Calculated properties

Calculations on Ta7Fe17Ga8 (I4mm) (double counting: fixed, bands: r2scan, kelvin: 600) with r2SCAN+DMFT at 600 K with a fixed double counting yield a relative resistivity variation (assumed scattering rate 1/τ → 0.1/τ) of 33 % and a paramagnetic DMFT electronic thermal conductivity at 600 K of 2.3 W/mK.
Calculations on LiNi4O5 (I4/m) (double counting: following, bands: r2scan, kelvin: 600) with r2SCAN+DMFT at 600 K yield a relative resistivity variation (assumed scattering rate 1/τ → 0.1/τ) of 6 % and a paramagnetic DMFT electronic thermal conductivity at 600 K of 3.4 W/mK.
Calculations on LaCu$_{3}$O$_{4}$ (Pm$\bar{3}$n, #223) (double counting: following, bands: r2scan, kelvin: 600) with r2SCAN+DMFT at 600 K yield a relative resistivity variation (assumed scattering rate 1/τ → 0.1/τ) of 75 %.
Calculations on VO$_{2}$ (Pbcn, #60) (double counting: following, bands: r2scan, kelvin: 600) with r2SCAN+DMFT at 600 K yield a relative resistivity variation (assumed scattering rate 1/τ → 0.1/τ) of 11 % and a paramagnetic DMFT electronic thermal conductivity at 600 K of 2.4 W/mK.